DFT results

Q: What does transition-state theory on r2SCAN+rVV10 give for the reaction [Cl]* + Ru(EtCp)2 → EtCp* + [Cl]Ru(EtCp) (Ru(EtCp)2 = bis(ethylcyclopentadienyl)ruthenium) at a full inhibitor layer of chlorotrimethylsilane (bound by SiMe3Cl → SiC3H9* + Cl*; 2.2 per nm²) on TiN(100) (clean surface) (1.78 nm² slab cell, gas phase at 10 Pa) (remark: not checked against measurements; from a constrained structure, not a true saddle; the reference layer relaxed to a lower form; with estimated vibrations)?
A: The log10 of the site-normalised net rate (s⁻¹) at 150 °C, parallel reactions not considered is -43.5, the log10 of the site-normalised net rate (s⁻¹) at 250 °C, parallel reactions not considered is -34.7 and the log10 of the site-normalised net rate (s⁻¹) at 350 °C, parallel reactions not considered is -28.7.

Task: estimate the r2SCAN+rVV10//rev-vdW-DF2 result for dissociation of adsorbed SiCl2CH2CHCH2 into SiClCH2CHCH2* and Cl* on Si-terminated NiSi2(111) (remark: not checked against measurements).
Answer: reaction energy at infinite separation of the adsorbed species -0.16 eV

Task: estimate the r2SCAN+rVV10 result for hexagonal wurtzite AlN ((0001) film, +1% biaxial strain, single-domain) (remark: not checked against measurements).
Answer: elastic constant C11 389 GPa, elastic constant C12 125 GPa, elastic constant C13 106 GPa, elastic constant C33 355 GPa and elastic constant C44 126 GPa

Task: estimate the r2SCAN+rVV10//PBE0-D3(BJ) result for the gas-phase reaction SiH3OCH(CH3)2 → SiH2OCH(CH3)2 + H (remark: not checked against measurements).
Answer: ΔHr(T = 298 K) 365.3 kJ/mol

Q: What does hybrid DFT (HSE06) give for the vacancy-C pair (V_As–C_As) in zinc blende AlAs (No. 216) (most stable configuration of each charge state) (remark: the pair may not be bound; not checked against measurements)?
A: The relaxation volume in charge state -2 with the Fermi level at the valence band maximum is -50.8 Å3, the ΔV_rel (q = -2, EF = EC) is -43.9 Å3, the lowest (most negative or least positive) strain derivative of the formation energy among defect orientations, (001) biaxial tension, charge state -2, Fermi level at the valence band maximum is 150 meV/%, the largest (most positive) strain derivative of the formation energy among defect orientations, (001) biaxial tension, charge state -2, Fermi level at the valence band maximum is 434 meV/%, the dE_f/dε for uniaxial stress ∥ [110] (ε > 0 in tension, q = -2, EF = E_VBM, min. over orientations) is 65 meV/% and the max. dE_f/dε over orientations (uniaxial stress ∥ [110], tensile ε > 0, q = -2, EF = E_VBM) is 216 meV/%.

Q: What does ωB97M-V//ωB97X-D3(BJ) give for gaseous PCl2(OEt) (name: dichloro(ethoxy)phosphine) (remark: not checked against measurements)?
A: The first vertical ionization energy is 10.10 eV, the IP_ad is 9.23 eV, the adiabatic electron affinity Eea is 0.78 eV and the vertical photodetachment energy of the anion is 3.07 eV.

Q: What does hybrid DFT (HSE06) give for polar orthorhombic ZrO2 (space group 29) with cation-site Pr at 6.25% and compensating O vacancies on 1.56% of the O sublattice (cell and ions relaxed to zero stress, single Zr30Pr2O63 SQS cell, single-domain state, 1 along the long axis, 3 along P measured from the fluorite phase) (remark: not checked against measurements)?
A: The elastic constant C44 is 83 GPa, the elastic constant C55 is 68 GPa and the elastic constant C66 is 103 GPa.

Task: estimate the B3LYP-D4/C-PCM result for the third transition state of NH3 attack on the silicon nitride model cluster Si(NH2)3-NHSiH3 in aqueous solution (Si–N cleavage pathway) (3 further explicit waters, etchant at 1 mol/L, associative path; at this point: Si-N breaks and H transfer).
Answer: distance between the central Si and the leaving N 2.168 Å and imaginary frequency (absolute value) 850 cm-1

Task: estimate the vdW-DF2 result for EtCOOH adsorbed on Co(0001), with a full layer of H in fcc hollows (coverage 1.19 per nm², intact) (remark: not checked against measurements).
Answer: E_ads (negative for stable adsorption) -0.37 eV

Q: What does BEEF-vdW on rescaled rev-vdW-DF2 geometries give for Cu(111) with one top-layer Cu atom replaced by O (O moves off-site on relaxation) (remark: the same calculation in rev-vdW-DF2 missed its lab check on pure metals)?
A: The O_Cu defect formation energy with chemical potentials from gas-phase H2O minus H2 for O and the elemental solid for Cu is 1.67 eV and the segregation energy E_seg with respect to the same type of site at a depth of 4.1 Å (negative if this site is favoured) is -0.88 eV.

Task: estimate the B3LYP-D4/C-PCM result for the second intermediate in the aqueous cleavage of the Si-O bond of Si(OH)3-OB(OH)3⁻ (a cluster model of borosilicate glass) by water (helped by H3PO4) (3 further explicit waters, etchant at 1 mol/L, associative path; at this point: adduct).
Answer: distance between the central Si and the leaving O 1.968 Å

Q: What does RPBE on r2SCAN+rVV10 geometries give for one Mg atom on free-standing monolayer h-BN with a four-atom hole (one N and its three neighbours) whose 6 rim atoms are replaced by O (remark: the same calculation in r2SCAN+rVV10 missed its lab check)?
A: The Eb at the lowest-energy site, relative to the free atom (positive = bound) is -0.05 eV and the energy of the most strongly bound site measured from the adatom state on the pristine sheet is 0.00 eV.

Q: What does HSE06//r2SCAN+rVV10 give for the removal of one surface atom as SiF(g) on mixed H/F-terminated Si(110), made from the one-H-per-top-Si-atom surface by replacing 7.2 H per nm² with F (1.25 nm² surface cell) (remark: not checked against measurements; an upper bound)?
A: The E_rem, lowest value among the sites found, any ligands sourced from the surface is 5.14 eV.

Q: What does PBE0-D3(BJ)//ωB97X-D3(BJ) give for gaseous TiO (name: titanium monoxide)?
A: The IP_ad is 6.96 eV.

Q: What does PBE0-D3(BJ)//ωB97X-D3(BJ) give for the gas-phase dissociation C2F5COF → C2F5 + FCO (parent molecule: pentafluoropropionyl fluoride) (remark: not checked against measurements)?
A: The bond dissociation energy (BDE) at 0 K is 3.53 eV.

Q: What does ωB97M-V//ωB97X-D3(BJ) give for the gas-phase dissociation GeF4(py)⁺ (in loosely held pieces) → GeF3(py)⁺ + F (py: pyridine) (remark: not checked against measurements)?
A: The fragmentation energy at 0 K is 1.65 eV.

Q: What does ωB97M-V//ωB97X-D3(BJ) give for the gas-phase dissociative electron attachment e⁻ + ZnCl(dmp) → Zn(dmp)⁻ (rearranged) + Cl (dmp: 3-dimethylaminopropyl) (remark: not checked against measurements)?
A: The reaction threshold energy from thermochemistry at 0 K is 4.41 eV.

Task: estimate the DFT (r2SCAN) result for germanium and titanium co-doped Hf0.5Zr0.5O2, monoclinic P21/c polymorph, 3.12% and 3.12% of cation sites respectively (zero stress, one Hf15Zr15GeTiO64 special quasirandom structure (SQS)) (remark: not checked against measurements).
Answer: min(apc, bpc, cpc) 5.118 Å, middle pseudocubic lattice parameter 5.164 Å and longest edge of the pseudocubic cell 5.325 Å

Task: estimate the hybrid DFT (HSE06) result for polar orthorhombic (Pca21) ZrO2 with Se on 6.25% of the anion sites (stress-free, Zr32O60Se4 cell) (remark: not checked against measurements).
Answer: bulk modulus (Voigt–Reuss–Hill average) 174 GPa and shear modulus (Voigt–Reuss–Hill average) 81 GPa

Q: What does PBE0-D3(BJ) give for gaseous Lu(OEt)3?
A: The magnitude of the dipole moment is 0.19 D, the E(HOMO) is -7.04 eV, the theoretical HOMO–LUMO gap is 5.52 eV, the ZPE is 547.0 kJ/mol, the S°(298 K) is 565 J/(mol K) and the wavenumber of the strongest IR-active mode in the harmonic approximation is 1206 cm-1.

Q: What does rev-vdW-DF2 give for CH3CCH adsorbed on Si-terminated hexagonal MoSi2(10-11)?
A: The ΔE_ZPE upon adsorption is 0.1 eV, the total net Bader charge summed over the adsorbate atoms is -1.53 e, the work-function difference between the surface with and without the adsorbate, one adsorbate per 1.07 nm² is -0.39 eV and the highest harmonic vibrational frequency of the adsorbate is 3004 cm-1.

Task: estimate the r2SCAN with spin–orbit coupling + Boltzmann transport result for In (No. 139).
Answer: ρph along the a axis at 373 K 13.0 μΩ-cm, c-axis phonon-limited resistivity at 373 K 14.0 μΩ-cm and directionally averaged electron-phonon resistivity at 373 K 13.3 μΩ-cm

Task: estimate the r2SCAN-D4//ωB97X-D3(BJ) result for the gas-phase dissociative ionization e⁻ + GeH2(OMe2) → GeH(OMe2) + H⁺ + 2 e⁻ (remark: not checked against measurements).
Answer: reaction threshold energy from thermochemistry at 0 K 16.53 eV

Task: estimate the transition-state theory on r2SCAN+rVV10 result for one NH3 molecule in SiOCN (amorphous, 11 at% H, model formula Si40O40N18C10H14) (at one supercell's bottleneck, ringed by 7 Si, 2 N and 5 O atoms and centred 1.31 Å from the nearest atom of the empty host, with a closest H–O contact of 1.53 Å) (remark: not checked against measurements; the glass is a bond-switching model; may hold only below about 10^1 Pa; uncertain by an order of magnitude or more; a real film may be far more permeable).
Answer: log_10 of the 25 °C dilute-gas permeability through that cell, expressed in mol s⁻¹ m⁻¹ Pa⁻¹ -35.3

Q: What does DFT (r2SCAN) give for Bi at the fcc Al Σ7 (321)[-111] symmetric tilt GB (Γ = 1/1.19 atoms/nm²) (remark: only its sign was checked against measurements)?
A: The Rice-Wang embrittlement energy per solute atom, signed negative for embrittlers and positive for cohesion enhancers, solute not redistributed after cleavage is -0.84 eV and the change in work of separation per unit area (solute left in its as-cleaved position) is -0.11 J m-2.

Task: estimate the DFT (r2SCAN) result for B on Si's site next to a vacancy of Si in zinc-blende SiGe (F-43m) (an ordered alloy, charge -1, Cs symmetry, local vibrational mode: the 2nd highest of 3) (remark: a nearby empty level may soften the modes too much; another spin is lower in r2SCAN).
Answer: change in harmonic wavenumber when the defect's boron-11 atom is replaced by boron-10 24.8 cm-1

Q: What does RPBE on rescaled r2SCAN geometries give for an extra O atom in amorphous Ru37Ta37N26 (mean over cells, most stable site half filled in equilibrium with ideal triplet O2 gas) (remark: not checked against measurements; a learned potential made the glass)?
A: The log10 of the gas pressure in bar at 25 °C is -82.1, the log10 of the gas pressure in bar at 100 °C is -63.6 and the log10 of the gas pressure in bar at 400 °C is -31.1.

Task: estimate the DFT (r2SCAN) result for Al substituting for Si at the (110) twin boundary in MnP-type NiSi (substituting for Si 3.3 Å from the boundary plane, one solute atom per 0.68 nm²) (remark: not checked against measurements).
Answer: E_seg relative to a substitutional site in bulk NiSi (negative if bound) 0.00 eV

Q: What does rev-vdW-DF2 give for the reaction CCCC* → 2 C2* on Ir(111) (remark: not checked against measurements)?
A: The reaction energy at infinite separation of the adsorbed species is 0.07 eV.

Q: What does DFT (r2SCAN) give for a Ga atom (bonded to 5 O at 1.88 to 2.18 Å) in a-InGaZnO4 cooled at a rate of 3 × 10¹² K/s (pristine, quenched model 1) (remark: such values missed their lab check; a learned potential made the glass; the sign means little, as η is near 1)?
A: The ⁷¹Ga C_Q is -16.5 MHz and the EFG asymmetry parameter η is 0.91.

Q: What does rev-vdW-DF2//r2SCAN+rVV10 give for the reaction Al(C2H5)* + F* + Zn(C2H5)2(g) → Al(C2H5)2* + ZnF(C2H5)(g) at a top Al atom (originally bonded to 3 O and 3 F) on fluorine-passivated α-Al2O3(0001) with 15.3 fluorine atoms per nm² (1.37 nm² surface cell) (remark: not checked against measurements)?
A: The ΔE of ligand uptake is 2.16 eV.

Q: What does scalar-relativistic MP2 give for an isolated neutral Cu–Ta atom pair (lowest-energy state found, zero impact parameter, as a function of c.m. collision energy) (remark: not checked against measurements; lacks spin-orbit coupling, which matters here)?
A: The internuclear separation at closest approach for E = 1 eV is 1.843 Å, the internuclear separation at closest approach for E = 3 eV is 1.726 Å and the internuclear separation at closest approach for E = 10 eV is 1.524 Å.